First-principles data

* reaction chd* → cyclo[CH2CHCHCHCHCH]* + H* on Ru(0001) precovered with 2.5 acac per nm², 1.59 nm² cell, acac: acetylacetonate, chd: 1,3-cyclohexadiene: optB88-vdW//rev-vdW-DF2 (remark: the same calculation in rev-vdW-DF2 missed its lab check on clean surfaces' barriers; any barrier to entering the layer is left out) energy of the transition state relative to the gas-phase reactant -1.38 eV
* hydroxylated α-cristobalite SiO2(101) with 4.9 single silanols per nm², reaction O-V(NMe2)3* → O-V(NMe2)(NMeCH2)* + HNMe2 (hydrogen transfer between ligands; following O-H* + V(NMe2)4 → O-V(NMe2)3* + HNMe2; the grafted V is bonded to one O of the surface), 1.63 nm² cell: transition-state theory on ωB97M-V//r2SCAN+rVV10 with a CCSD(T) cluster correction (remark: not checked against measurements; the reference surface isn't in its lowest form) log10 of the rate constant of crossing the barrier in s⁻¹ (from the start of the path, 100 °C) -10.1, log10 of the rate constant of crossing the barrier in s⁻¹ (from the start of the path, 200 °C) -5.3, log10 of the rate constant of crossing the barrier in s⁻¹ (from the start of the path, 300 °C) -2.2, log10 of the rate constant of crossing the barrier in s⁻¹ (from the start of the path, 400 °C) 0.0
* β-Si3N4(0001) with 6.0 NH2 and 6.0 NH per nm², band of the symmetric N-H stretch of weakly hydrogen-bonded NH2 bonded to Si (one mode per cell) at the reacting site after the step Ru(chd)(CO)3 → Ru(chd)(CO)2* + CO (chd = 1,3-cyclohexadiene), 1.5 nm² cell: r2SCAN+rVV10 (remark: such values missed their lab check in r2SCAN+rVV10; the product may have lower forms; rough for a hydrogen-bonded group) anharmonic wavenumber (Morse estimate) 3365 cm-1
* single Sc impurity atom in amorphous BN with sp² bonding, charge +3, Fermi level at mid-gap, mean over cells' lowest sites: r2SCAN meta-GGA (remark: not checked against measurements; the glass is a bond-switching model; the glass settled further in some cells) solution energy (against bulk Sc) -0.03 eV, solution energy (against a free Sc atom) -4.04 eV
* Mn-doped GaAs (F-43m, 6.9×10²⁰ cm⁻³, 3.12% of Ga sites substituted), periodic array of neutral dopants, at the undoped r2SCAN lattice, site symmetry -43m, no spin-orbit coupling: TASK on r2SCAN geometries (remark: the same calculation in HSE06 missed its lab check) optical effective mass of the holes 0.437 m_e, unscreened plasma energy 1.47 eV
* NiCl2* → NiCl* + Cl* on Al-precovered Al/Ni-terminated NiAl(110) (12.8 Al/nm²), 0.94 nm² cell: harmonic transition-state theory on rev-vdW-DF2 (remark: this method missed its lab check on clean surfaces' barriers; the surface itself rearranges) log10 of the backward rate constant in s⁻¹ (300 °C, per site at unit coverages) 7.7
* aqueous oxidation of the Si-Si bond of Si(OH)3-SiH2CH3 (a cluster model of carbon-doped silicon) by H2O2, 3 further explicit waters, etchant at 1 mol/L, multistep oxidation: ωB97M-V/SMD//B3LYP-D4 (remark: this method missed its lab check) gas-phase electronic part of the Gibbs energy barrier at 25 °C -6.3 kJ/mol, continuum solvation part of the Gibbs energy barrier at 25 °C 51.4 kJ/mol, zero-point part of the Gibbs energy barrier at 25 °C 5.0 kJ/mol, thermal enthalpy part of the Gibbs energy barrier at 25 °C -2.4 kJ/mol, entropic (-TΔS) part of the Gibbs energy barrier at 25 °C 57.1 kJ/mol
* amorphous InGaZnO4 generated with a cooling rate of 3 K/ps, O atom (bonded to 1 In, 1 Ga and 1 Zn; 2.86 Å from the defect) at an O vacancy with one H 2.9 Å away (charge -1; as H on metal; the missing O was bonded to 3 In; the metals nearest to the vacant site are In at 1.9 Å, In at 1.9 Å, In at 2.0 Å, Zn at 2.9 Å and Ga at 3.5 Å): r2SCAN meta-GGA (remark: such values missed their lab check; a learned potential made the glass; metals trap two of the electrons, and in HSE06 such forms are almost never as stable as charge +1; includes a lasting rearrangement of the glass) quadrupole coupling C_Q of ¹⁷O 4.99 MHz, field-gradient asymmetry η 0.59